Simulation summary

Cu(hfac) adsorbed on Al/Cu-terminated η2-CuAl(001) (axes b < c < a), hfac: hexafluoroacetylacetonate by rev-vdW-DF2 -> intramolecular Cu–O bond length of the adsorbed species 2.05 angstrom, maximum C-F bond length within the adsorbate 1.37 angstrom